Task: estimate the DFT-r2SCAN result for Pd2Ni9Fe (P4/mmm, #123).
Answer: reflectivity R(λ = 589 nm) 71.51 %, real refractive index (589 nm) 2.317, imaginary part of the refractive index at 589 nm 4.640, real refractive index (193 nm) 1.144 and imaginary part of the refractive index at 193 nm 1.815

Q: What does r2SCAN+rVV10 give for D022 vanadium trialuminide (I4/mmm, #139)?
A: The reflectivity R(λ = 589 nm) is 53.59 %, the real refractive index (589 nm) is 5.287, the imaginary part of the refractive index at 589 nm is 2.457, the real refractive index (193 nm) is 1.102 and the imaginary part of the refractive index at 193 nm is 3.290.